Calculated properties

| compound | space group | theory | formation energy per atom [eV atom⁻¹] |
|---|---|---|---|
| Na2ZnPbSeS3 | Cm | PET-OMAD-S (machine-learned potential) | -0.62 |
| trigonal HfTi2SiC4 | No. 156 | PET-OMat-S (machine-learned potential) | -0.18 |